DFT results

At the HSE06 level, antisite silicon on the carbon sublattice (Si_C) in 3C-silicon carbide (in its lowest form at each charge) (remark: not checked against measurements) shows a change in formation energy at a hydrostatic volume change of -1.5% (charge 0) of 340 meV, a change in formation energy at a hydrostatic volume change of +1.5% (charge 0) of -332 meV, a change in formation energy at -2% biaxial strain in the (001) plane in the most favourable orientation (charge 0) of 599 meV, a change in formation energy at +2% biaxial strain in the (001) plane in the most favourable orientation (charge 0) of -589 meV, a change in formation energy at -1% strain under uniaxial stress along [110] in the most favourable orientation (charge 0) of 157 meV and a change in formation energy at +1% strain under uniaxial stress along [110] in the most favourable orientation (charge 0) of -157 meV.